DFT results

[r2SCAN+U] Ti₄BCl₆ [P4̄2₁m]: electron mass (along c) = 1.4 m_e
[r2SCAN] TiRh3Al2 [P4/mmm]: quadrupole coupling size (Al) = 1.29 MHz, highest NQR line (Al) = 0.387 MHz
[r2SCAN+rVV10] SnCoSe₃ [P2₁/m]: mean Bader charge (Co) = 0.60 e, mean Bader charge (Sn) = 1.05 e, mean Bader charge (Se) = -0.55 e
[r2SCAN] Hf4C3S [R-3m]: unscreened plasma energy of free electrons = 3.41 eV, least unscreened plasma energy over polarisations = 1.87 eV, lowest plasmon = 21.36 eV, plasmonic quality −ε1/ε2 at 633 nm = 0.08, sunlight absorbed by an opaque piece = 51 %, daylight through a 10 nm film = 51 %
[r2SCAN] Fe₂YO₄ [P1̄]: Curie Weiss temperature = -280 K [measured: Fe2YO4 (R-3m): Curie-Weiss temperature -400 K (single crystal, oxygen-deficient, non-stoichiometric, magnetic susceptibility)]
[r2SCAN] Ga₃CuZr₄ [Pmm2]: volume = 19 Å³ per atom
[r2SCAN] Co₅NbSc₂Si₂ [P4/mbm]: plasma frequency = 2.55 eV, rms Fermi velocity = 3.15 ×10⁵ m/s, resistivity times mean free path = 25.6 ×10⁻¹⁶ Ω m², lowest plasma frequency = 1.71 eV, highest plasma frequency = 3.71 eV, resistivity times mean free path along best axis = 13.3 ×10⁻¹⁶ Ω m²
[r2SCAN+rVV10] BiBa₂S₃ [Immm]: permittivity at 633 nm (ε1) = 8.8, permittivity at 633 nm (ε2) = 7.7
[r2SCAN] Co₃Lu₂Si₅ [C2/c]: volume = 14 Å³ per atom
[r2SCAN] SnPd₅Ti₆ [Cmmm]: electrons per atom (filled shells, Sn 5p) = 3.2, band centre from the Fermi level (filled shells, Sn 5p) = -3.47 eV
[r2SCAN] GaAu₅Cu₆ [Cmmm]: mean interband ε2 from 800 to 2500 nm = 24
[HSE06] Np₃NaCs₄O₁₂ [Immm]: calculated least direct gap = 2.85 eV